Mo2W2S7Te in P3m1, +0.8% uniaxial strain along [11-20] by r²SCAN+D3(BJ) -> harmonic mean of the directional hole effective masses 1.106 mₑ, energy relative to the unstrained structure 0.745 meV atom⁻¹, σ_uniaxial (tensile > 0) 1.687 GPa
C26H8Cl2F14N2O4 in P-1, #2 by LDA (remark: doubtful) -> harmonic mean of the directional hole effective masses 4.669 mₑ
potassium ferrate in Cmcm, #63 by PBEsol (remark: doubtful) -> harmonic mean of the directional hole effective masses 2.283 mₑ
PdSiS in Pca21, #29 by MS-B86bl -> harmonic mean of the directional hole effective masses 0.372 mₑ
coesite (silica) by r2SCAN -> harmonic mean of the directional hole effective masses 3.488 mₑ, optical transition energy (median) 14.35 eV
C16Cl8N2 in P-1, #2 by HSE06+D3(BJ) (remark: doubtful) -> harmonic mean of the directional hole effective masses 5.030 mₑ
Rn in P63/mmc, #194 by SOGGA -> harmonic mean of the directional hole effective masses 1.705 mₑ
W3SSe5 in Cm, #8 by optB88-vdW -> harmonic mean of the directional hole effective masses 0.828 mₑ